| Formula | System | Method | Remark | Result |
|---|---|---|---|---|
| non-crystalline GeSe$_{2}$ | one triplet O2 molecule, at one cell's bottleneck, in a ring of 10 Ge and 10 Se atoms, centred 2.5 Å from the nearest atom of the undisturbed glass, closest contact O to Se 2.89 Å, at the transition state | r²SCAN+rVV10 | a learned potential made the glass; the search can miss sites where the gas takes an electron or reacts; the top is approximate, as no saddle converged | harmonic wavenumber of the guest with the glass held still (highest mode) 1570 cm-1; harmonic wavenumber of the guest with the glass held still (2nd highest mode) 170 cm-1; harmonic wavenumber of the guest with the glass held still (3rd highest mode) 140 cm-1; harmonic wavenumber of the guest with the glass held still (4th highest mode) 90 cm-1; harmonic wavenumber of the guest with the glass held still (5th highest mode) 80 cm-1 |
| non-crystalline GeS$_{2}$ | one NH3 molecule, at one cell's bottleneck, centred 2.67 Å from the nearest atom of the undisturbed glass, closest contact H to S 2.60 Å, at the transition state | r²SCAN+rVV10 | a learned potential made the glass; one of the path's saddles is unconfirmed, so the barrier may be too low; a lower path may be missing | harmonic wavenumber of the guest with the glass held still (highest mode) 3560 cm-1; harmonic wavenumber of the guest with the glass held still (2nd highest mode) 3550 cm-1; harmonic wavenumber of the guest with the glass held still (3rd highest mode) 3430 cm-1; harmonic wavenumber of the guest with the glass held still (4th highest mode) 1640 cm-1; harmonic wavenumber of the guest with the glass held still (5th highest mode) 1620 cm-1; harmonic wavenumber of the guest with the glass held still (6th highest mode) 1030 cm-1 |
| non-crystalline TiSi$_{2}$O$_{6}$ | one CO2 molecule, at one cell's lowest site, centred 2.98 Å from the nearest atom of the undisturbed glass, closest contact O to Ti 2.88 Å, at rest | r²SCAN+rVV10 | a learned potential made the glass; for the intact gas, which may also react with the glass | harmonic wavenumber of the guest with the glass held still (highest mode) 2400 cm-1; harmonic wavenumber of the guest with the glass held still (2nd highest mode) 1350 cm-1; harmonic wavenumber of the guest with the glass held still (3rd highest mode) 640 cm-1; harmonic wavenumber of the guest with the glass held still (4th highest mode) 630 cm-1; harmonic wavenumber of the guest with the glass held still (5th highest mode) 120 cm-1; harmonic wavenumber of the guest with the glass held still (6th highest mode) 100 cm-1 |
| non-crystalline MgAl$_{2}$O$_{4}$ | one triplet O2 molecule, at one cell's bottleneck, in a ring of 3 Al, 2 Mg and 5 O atoms, centred 1.61 Å from the nearest atom of the undisturbed glass, closest contact O to O 2.21 Å, at the transition state | r²SCAN+rVV10 | a learned potential made the glass; bonds of the glass change; the search can miss sites where the gas takes an electron or reacts; for the intact gas, which may also react with the glass; the gas is partly an ion, which semilocal DFT favours; a lower path may be missing | harmonic wavenumber of the guest with the glass held still (highest mode) 1370 cm-1; harmonic wavenumber of the guest with the glass held still (2nd highest mode) 350 cm-1; harmonic wavenumber of the guest with the glass held still (3rd highest mode) 330 cm-1; harmonic wavenumber of the guest with the glass held still (4th highest mode) 280 cm-1; harmonic wavenumber of the guest with the glass held still (5th highest mode) 260 cm-1 |